First-principles data

At the r²SCAN level, an In atom (bonded to 6 O; 3.16 Å from the defect) at interstitial H (charge -1; as H on metal; nearest metals In at 1.8 Å, In at 1.9 Å, Zn at 2.6 Å, In at 3.2 Å and Zn at 3.5 Å) in a-InZnO (In:Zn = 2:1) (remark: such values missed their lab check, which had only other elements; a learned potential made the glass; usually not the lowest form at this charge) shows a ¹¹⁵In NMR quadrupolar coupling parameter C_Q of 210 MHz and a η_Q of 0.80.

According to LAK on r2SCAN geometries, an In atom (bonded to 5 O; 3.57 Å from the defect) at an O vacancy (charge 0; the missing O was bonded to 3 In; nearest metals In at 1.7 Å, In at 1.9 Å, In at 2.0 Å, In at 3.6 Å and Zn at 3.7 Å) in a-In–Ga–Zn–O with cation ratio In:Ga:Zn = 3:1:1 (remark: such values missed their lab check, which had only other elements; a learned potential made the glass) has a ¹¹⁵In NMR quadrupolar coupling parameter C_Q of -202 MHz.

At the r²SCAN level, an In atom (bonded to 5 O; 3.13 Å from the defect) at interstitial H (charge -1; as H on metal; nearest metals Zn at 1.9 Å, Ga at 2.0 Å, In at 2.1 Å, In at 3.1 Å and In at 3.1 Å) in amorphous In-Ga-Zn oxide (In:Ga:Zn = 10:1:1) (remark: such values missed their lab check, which had only other elements; a learned potential made the glass; usually not the lowest form at this charge) shows a ¹¹⁵In NMR quadrupolar coupling parameter C_Q of -366 MHz and a η_Q of 0.32.

According to HSE06 on r2SCAN geometries, an In atom (bonded to 6 O; 2.65 Å from the defect) at interstitial H (charge +1; as a hydroxyl; nearest metals In at 2.5 Å, In at 2.6 Å, In at 2.6 Å, In at 3.0 Å and In at 3.4 Å) in non-crystalline In2O3 (remark: such values missed their lab check, which had only other elements; a learned potential made the glass) has a ¹¹⁵In NMR quadrupolar coupling parameter C_Q of -125 MHz.

At the LAK on r2SCAN geometries level, an In atom (bonded to 5 O; 2.59 Å from the defect) at an O vacancy (charge +2; the missing O was bonded to 2 In and 1 Ga; nearest metals Ga at 2.3 Å, In at 2.5 Å, In at 2.6 Å, Zn at 2.9 Å and In at 3.1 Å) in a-In–Ga–Zn–O with cation ratio In:Ga:Zn = 3:2:1 (remark: such values missed their lab check, which had only other elements; a learned potential made the glass; the sign means little, as η is near 1) shows a ¹¹⁵In NMR quadrupolar coupling parameter C_Q of -239 MHz.

According to r²SCAN, an In atom (bonded to 6 O; 3.79 Å from the defect) at interstitial H (charge -1; as a hydroxyl; nearest metals In at 2.5 Å, Ga at 2.7 Å, In at 2.8 Å, In at 2.8 Å and Ga at 2.9 Å) in a-InGaO (In:Ga = 2:1) (remark: such values missed their lab check, which had only other elements; a learned potential made the glass; it may ionize in a larger cell; metals trap two of the electrons, and in HSE06 such forms are almost never as stable as charge +1; includes a lasting rearrangement of the glass) has a ¹¹⁵In NMR quadrupolar coupling parameter C_Q of 169 MHz and a η_Q of 0.85.

According to LAK on r2SCAN geometries, an In atom (bonded to 6 O at 2.09 to 2.24 Å) in a-InGaO (In:Ga = 3:1) (undefected host, quenched structure no. 8) (remark: such values missed their lab check, which had only other elements; a learned potential made the glass) has a ¹¹⁵In NMR quadrupolar coupling parameter C_Q of -159 MHz.

According to HSE06 on r2SCAN geometries, an In atom (bonded to 5 O; 3.82 Å from the defect) at interstitial H (charge +1; as a hydroxyl; nearest metals In at 2.6 Å, In at 2.7 Å, In at 2.8 Å, In at 2.9 Å and In at 3.1 Å) in a-InZnO (In:Zn = 5:1) (remark: such values missed their lab check, which had only other elements; a learned potential made the glass) has a ¹¹⁵In NMR quadrupolar coupling parameter C_Q of -189 MHz.

At the r2SCAN with semicore states level, an In atom (bonded to 6 O at 2.09 to 2.47 Å) in amorphous In-Zn oxide (In:Zn = 1:3) (defect-free, quenched sample 7) (remark: such values missed their lab check, which had only other elements; a learned potential made the glass; the sign means little, as η is near 1) shows a ¹¹⁵In NMR quadrupolar coupling parameter C_Q of 225 MHz.

At the LAK on r2SCAN geometries level, an In atom (bonded to 5 O at 2.05 to 2.28 Å) in a-In–Ga–Zn–O with cation ratio In:Ga:Zn = 2:1:3 (undefected host, quenched structure no. 4) (remark: such values missed their lab check, which had only other elements; a learned potential made the glass) shows a ¹¹⁵In NMR quadrupolar coupling parameter C_Q of -240 MHz.